{"formula": "GdTl3", "sg": "Pm-3m", "xc": "r2SCAN", "net magnetization [μB/atom]": 0.00}
{"formula": "RbHgCl3", "sg": "Pm-3m", "xc": "r2SCAN+rVV10", "net magnetization [μB/atom]": 0.00}
{"formula": "Ac2NiMnO6", "sg": "P4/mmm", "xc": "r2SCAN+U", "net magnetization [μB/atom]": 0.50}
{"formula": "Cs2HgPt2Se4", "sg": "Fmmm", "xc": "HSEsol", "net magnetization [μB/atom]": 0.00}